{"formula": "tetragonal BaCu2Se2", "sg": "I4/mmm", "case": "-1.5% biaxial strain in the (001) plane, other dimensions held", "xc": "DFT (PBE)", "remark": "doubtful", "hole mass (harmonic mean over directions) [m_e]": 0.273}